Simulation summary

Within HISS, SrRuTeO6 (P312) (-0.75% equibiaxial strain in (0001)) is found to have a total magnetic moment per atom of 0.2 μB/atom.
Within optB86b-vdW, Cu3MnO4 (Cmmm) is found to have a total magnetic moment per atom of 0.1 μB/atom.
Within DFT (PBEsol), BaGdS2 (R-3m) (-2.4% equibiaxial strain in (0001)) is found to have a total magnetic moment per atom of 1.7 μB/atom.
Within r²SCAN+rVV10, FeGe2F6 (P-1) (-3% equibiaxial strain in (001)) is found to have a total magnetic moment per atom of 0.4 μB/atom.